DFT results

Task: estimate the r2SCAN+rVV10 result for perovskite CaTiO3 with 1 K for Ca and 1 Ta for Ti in 8 formula units (one quasi-random cell, stress-free, space group P1, pseudocubic axes a ≤ b ≤ c) (remark: not checked against measurements; the perovskite cell's tilts and polarity may come from its cation order).
Answer: average cation–anion–cation bond angle between linked octahedra 156.4 deg and maximum deviation from 90° of the angles between lattice vectors 0.7 deg